Computed values

an O vacancy near the interface of amorphous SiO2 on amorphous InGaZnO4, 5.9 Å into the amorphous SiO2 from interface 2, total charge 0, reaction: Si-Si + HF → Si-F + H-Si by r²SCAN+rVV10 + transition-state theory with a kT/h prefactor (remark: one path at one site in one model; may include a change elsewhere in the stack; the reactants have a lower arrangement; not checked against measurements) → log10 of the zero-point-corrected forward rate per second (at 125 °C) -4.7, log10 of the zero-point-corrected forward rate per second (at 400 °C) 2.7
amorphous In-Zn mixed oxide with a molar In-to-Zn ratio of 2:1, O atom (neighbours In at 2.15 Å (which has 4 O), In at 2.17 Å (6 O), In at 2.17 Å (5 O), In at 2.22 Å (5 O); 3.5 Å from the defect) at an O vacancy (charge +1; the missing O was bonded to 2 In and 1 Zn; nearest metals Zn at 2.0 Å, In at 2.0 Å, In at 2.0 Å, In at 3.6 Å and Zn at 3.6 Å) by LAK on r²SCAN geometries (remark: not checked against measurements; a learned potential made the glass; the structure isn't a minimum in HSE06; it may ionize in a larger cell; this form is never the stable one in HSE06) → isotropic ¹⁷O hyperfine coupling -41.2 MHz, principal ¹⁷O hyperfine value (smallest in size) -32.6 MHz, principal ¹⁷O hyperfine value (middle in size) -32.9 MHz, principal ¹⁷O hyperfine value (largest in size) -58.0 MHz
B at a Σ = 7 (0001) twist boundary in hcp Ru, solute on the roomiest Ru site, 1.33 nm² of boundary per solute atom by r2SCAN (remark: this method missed its lab check) → segregation energy from an interstitial site in bulk Ru (negative if bound) -0.21 eV
methylated amorphous SiO2 with 2.8 × 10¹⁴ Si-CH3/cm² and 1.4 × 10¹⁴ OH/cm² (SiOCH model), reaction [C2H3O2]* + Ru(EtCp)(dmpd) → dmpd* + [C2H3O2]Ru(EtCp) (Ru(EtCp)(dmpd) = (2,4-dimethylpentadienyl)(ethylcyclopentadienyl)ruthenium) at a full inhibitor layer of acetic acid (bound by AcOH + OH* → C2H3O2* + H2O; 0.7 per nm²), cell footprint 1.45 nm² by optB88-vdW//r²SCAN+rVV10 (remark: not checked against measurements; one patch of a glass that a learned potential made; the slab may have a lower form) → reaction energy (from the separated reactants to the adsorbed products) 0.20 eV, reaction energy (from the separated reactants to the separated products) 1.85 eV
C in-diffusion at Ir(211) (stepped surface), 1.4 C atoms/nm², from the lowest-energy site within 2.15 Å below the surface to the lowest-energy site at a depth of 2.15–4.3 Å by RPBE + harmonic transition-state theory on rescaled rev-vdW-DF2 geometries and vibrations → log10 of the rate constant in s⁻¹ (200 °C) -14.3, log10 of the rate constant in s⁻¹ (300 °C) -9.6, log10 of the rate constant in s⁻¹ (400 °C) -6.3
perovskite-type CaTiO3 in which zirconium replaces 6 of the titanium atoms in 8 formula units, one SQS supercell relaxed to zero stress, P21 symmetry, pseudocubic a ≤ b ≤ c by LDA (remark: not checked against measurements; includes local shifts around the defects) → mean polar displacement of Ti along a 0.000 Å, mean polar displacement of Ti along b 0.000 Å, mean polar displacement of Ti along c 0.108 Å
(110) surface of molybdenum carrying 5.4 Cl per nm² on the terrace, etch step *MoCl2 + *Cl → MoCl3(g) (the Mo is an adatom, and takes Cl from the terrace), simulation cell with a 1.12 nm² cross-section parallel to the surface by rev-vdW-DF2//r²SCAN+rVV10 (remark: not checked against measurements) → reaction energy (to the adsorbed product in its lowest form found) 0.55 eV
clean (101) surface of anatase TiO2, etch step *TiF3 + HF(g) → *TiF3-F + H (on 1 O) (HF splitting its H-F bond; once the site has reacted with 3 HF), simulation cell with a 1.16 nm² cross-section parallel to the surface by transition-state theory on RPBE//r²SCAN+rVV10 (remark: not checked against measurements; a lower path may exist) → log10 of the rate of crossing the barrier in s⁻¹ (from the gas at 1 Torr, per free site, 250 °C) 2.5, log10 of the rate of crossing the barrier in s⁻¹ (from the gas at 1 Torr, per free site, 600 °C) 2.7, log10 of the rate constant of crossing the barrier in s⁻¹ (from the adsorbed state, 25 °C) 7.8, log10 of the rate constant of crossing the barrier in s⁻¹ (from the adsorbed state, 250 °C) 10.3, log10 of the rate constant of crossing the barrier in s⁻¹ (from the adsorbed state, 600 °C) 11.6
O-covered Al(100) at a coverage of 6.3 O atoms/nm², starting from the clean surface, simulation cell with a 1.27 nm² cross-section parallel to the surface by r²SCAN+rVV10 (remark: a rebuilt layer, which a real surface needn't reach) → number of broken back bonds in the cell 18
amorphous Al2O3 with 7.2 OH per nm², tetrakis(dimethylamido)zirconium adsorbed, 1.11 nm² cell by optB88-vdW//r²SCAN+rVV10 (remark: not checked against measurements; crowded by its periodic images; includes a surface proton's move; one patch of a glass that a learned potential made; the slab has a lower form) → molecular adsorption energy (negative if bound) -2.25 eV
CuAu-I Ga0.5Al0.5As, substitutional Ag impurity at the Ga site, ordered compound, μi set to the pure elements by r²SCAN with HSE06 band edges (remark: not checked against measurements) → formation energy with Fermi level in mid gap 2.33 eV, most stable charge with Fermi level in mid gap -2 e
wurtzite gallium(III) nitride in P63mc, substitutional F impurity at the N site, charge +1, spin 1/2, about Cs symmetry, nucleus: Ga with 4 N at 1.94 to 1.95 Å, 3.13 Å from the atom with the most spin, mean of 2 alike by PBEsol on HSE06 geometries (remark: this charge is never the stable one) → quadrupole coupling eQVzz/h of ⁶⁹Ga -3.50 MHz, net spin on the atom (in its Voronoi cell) 0.009 electrons
gas-phase dissociative electron attachment e⁻ + Si(iBu)Cl3 → SiCl3⁻ + iBu by B2GP-PLYP-D3(BJ)//ωB97X-D3(BJ) (remark: not checked against measurements) → thermochemical threshold energy at 0 K 1.00 eV
water-induced silicon–nitrogen bond rupture in a cluster model of polysilazane or hydrogen-rich nitride, SiH(NH2)2-NHSiH3, in aqueous media, associative reaction in pure water with 3 more waters included explicitly by B3LYP-D4/C-PCM (remark: this method missed its lab check; ωB97M-V's Si-N barriers are far below those from measured etch rates) → Gibbs energy rise at 25 °C (between the two points that set ωB97M-V's barrier) 69.8 kJ/mol
the reaction BC* → B* + C* on Si-terminated tetragonal MoSi2(112) by RPBE//rev-vdW-DF2 (remark: not checked against measurements; the surface itself rearranges; an adsorbed atom has sunk below the surface) → reaction energy (each species adsorbed separately) 0.88 eV
beta-trisilicon tetranitride in P63/m, substitutional Cd impurity at the Si site, most stable geometry for each charge state by HSE06 (remark: not checked against measurements) → relaxation volume (charge -1, Fermi level at the valence band top) 15.6 Å³, relaxation volume (charge -1, Fermi level at the conduction band bottom) 13.4 Å³
amorphous-phase HfSiO4, reaction Hf-O + H2 → Hf-H + H-O of one molecule with one Hf-O bond, at one representative 2.07 Å Hf–O bond, attacked Hf coordinated by 6 O, leaving O by 1 Si and 2 Hf at 100° and 141° to that bond by r²SCAN+rVV10 (remark: barely checked against measurements; a learned potential made the glass; probably about 0.2 eV too low, to judge by coupled cluster on molecules; the search is unsure in glasses with a metal; the attacked bond doesn't fully break) → transition-state energy (relative to the free gas and the empty glass) 1.86 eV, activation barrier (from the molecule's lowest state beside the bond) 1.70 eV
gaseous AlF3(OMe2), name: (dimethyl ether)trifluoroaluminium by binary-encounter-Bethe (BEB) theory on Hartree-Fock orbitals with an ωB97M-V threshold (remark: not checked against measurements) → total electron-impact ionization cross section at 15 eV 0.154 Å², total electron-impact ionization cross section at 20 eV 1.52 Å², total electron-impact ionization cross section at 30 eV 5.14 Å², total electron-impact ionization cross section at 50 eV 9.03 Å², total electron-impact ionization cross section at 70 eV 10.5 Å², total electron-impact ionization cross section at 100 eV 11.1 Å²
reaction HCl* → Cl* + H* on Si-terminated TiSi(210) (axes b < c < a) by rev-vdW-DF2 (remark: this method missed its lab check; the saddle is mainly another motion than the bond's breaking) → activation barrier from the adsorbed reactant 0.01 eV, energy of the transition state relative to the gas-phase reactant -0.46 eV
gaseous isopropoxodimethylaluminium dimer ([AlMe2(OiPr)]2), Al atom (bonded to 2 O and 2 C; one of 2 alike), free molecule by RPBE ΔSCF on r²SCAN+rVV10 geometries (remark: its lab check passed, but lacked some of these elements) → core-level Al 2p3/2 binding-energy shift (relative to Al bonded to 3 Cl in gaseous AlCl3) -3.63 eV
Mg-doped antipolar orthorhombic Pbca ZrO2 with 6.25% Mg on the cation sites and 3.12% charge-compensating O vacancies on the O sites, zero stress, one Zr30Mg2O62 special quasirandom structure (SQS) by r²SCAN+rVV10 (remark: not checked against measurements) → energy relative to the polar Pca21 phase -9.0 meV per formula unit
deprotonation of [Ni(OH)2(H2O)4] to [Ni(OH)3(H2O)3]⁻ and H⁺ in aqueous solution by ωB97M-V/SMD//B3LYP-D4 with 12 explicit outer waters (remark: this method missed its lab check; the method's mean absolute error on like measurements is 1.6 log units) → pKa at 25 °C 11.0, standard Gibbs energy of reaction at 25 °C 62.7 kJ/mol
CCN adsorbate on PtSi(011) with Si termination, indexed with axes b < a < c by rev-vdW-DF2 → shortest bond from adsorbate C to surface Si 1.77 Å, shortest bond from adsorbate N to surface Si 1.74 Å, C-C bond length within the adsorbate 1.29 Å, C-N bond length within the adsorbate 1.26 Å
bixbyite indium sesquioxide in Ia-3, Si-O pair (Si(In)–O(i)), most stable geometry for each charge state by HSE06 (remark: not checked against measurements) → change in formation energy at a hydrostatic volume change of -1.5% (charge -1, Fermi level at the valence band top) 94 meV, change in formation energy at a hydrostatic volume change of +1.5% (charge -1, Fermi level at the valence band top) -99 meV, change in formation energy at -2% biaxial strain in the (001) plane in the most favourable orientation (charge -1, Fermi level at the valence band top) -33 meV, change in formation energy at +2% biaxial strain in the (001) plane in the most favourable orientation (charge -1, Fermi level at the valence band top) -277 meV, change in formation energy at -1% strain under uniaxial stress along [110] in the most favourable orientation (charge -1, Fermi level at the valence band top) -85 meV, change in formation energy at +1% strain under uniaxial stress along [110] in the most favourable orientation (charge -1, Fermi level at the valence band top) -149 meV